* CoPdSi in F-43m: PET-OMat-S (machine-learned potential) speed of sound (longitudinal, polycrystalline) 5.622 km/s, aggregate shear-wave velocity VS 2.713 km/s, θD from elastic constants 377.6 K
* rock-salt magnesium telluride: PET-OMAD-S (machine-learned potential) speed of sound (longitudinal, polycrystalline) 4.372 km/s, aggregate shear-wave velocity VS 2.509 km/s, θD from elastic constants 281.0 K
* Ca3GeSe4 in Pm-3m: PET-MAD-S 1.6 (machine-learned potential) speed of sound (longitudinal, polycrystalline) 4.819 km/s, aggregate shear-wave velocity VS 2.844 km/s, θD from elastic constants 318.6 K
* B2 tin(II) telluride: GGA-PBEsol speed of sound (longitudinal, polycrystalline) 3.033 km/s, aggregate shear-wave velocity VS 1.301 km/s, θD from elastic constants 144.8 K; vs measured: SnTe (Fm-3m): longitudinal speed of sound = 3.23 km/s (298 K), transverse speed of sound = 1838 m/s; SnTe (cubic, Fm-3m): Debye temperature = 140 K
* fcc chromium dihydride: SevenNet-l3i5 (machine-learned potential) (remark: not the ground state) speed of sound (longitudinal, polycrystalline) 7.706 km/s, aggregate shear-wave velocity VS 3.660 km/s, θD from elastic constants 683.2 K
* MoRuSi in F-43m: SevenNet-l3i5 (machine-learned potential) speed of sound (longitudinal, polycrystalline) 5.506 km/s, aggregate shear-wave velocity VS 1.690 km/s, θD from elastic constants 227.1 K
* 2H-elemental silver, starting from hexagonal close packing: SCC-DFTB (tight binding) speed of sound (longitudinal, polycrystalline) 3.752 km/s, aggregate shear-wave velocity VS 1.395 km/s, θD from elastic constants 175.8 K; vs measured: Ag (Fm-3m): longitudinal speed of sound = 3.7 km/s, transverse speed of sound = 1.6 km/s (isotropic), Debye temperature = 216 K (290 K, from elastic constants)
* Sc3AlGe in Pm-3m: PET-OMat-S (machine-learned potential) speed of sound (longitudinal, polycrystalline) 6.011 km/s, aggregate shear-wave velocity VS 3.527 km/s, θD from elastic constants 396.1 K
* zinc-blende HgSe in F-43m: GGA-PBEsol speed of sound (longitudinal, polycrystalline) 2.966 km/s, aggregate shear-wave velocity VS 1.331 km/s, θD from elastic constants 145.4 K; vs measured: Debye temperature = 151 K
* lonsdaleite silicon: GGA-PBE speed of sound (longitudinal, polycrystalline) 8.661 km/s, aggregate shear-wave velocity VS 5.208 km/s, θD from elastic constants 627.3 K; vs measured: Si (Fd-3m): longitudinal speed of sound = 8.929 km/s (298 K, quasi-isotropic), transverse speed of sound = 5.35 km/s (298 K, isotropic average from elastic moduli); Si (diamond, Fd-3m): Debye temperature = 658 K (below 4 K)
* FeAlO3 in R32: GGA-PBEsol speed of sound (longitudinal, polycrystalline) 8.588 km/s, aggregate shear-wave velocity VS 4.681 km/s, θD from elastic constants 742.6 K
* B3P2As in Cmc21: GGA-PBEsol speed of sound (longitudinal, polycrystalline) 9.702 km/s, aggregate shear-wave velocity VS 6.271 km/s, θD from elastic constants 889.8 K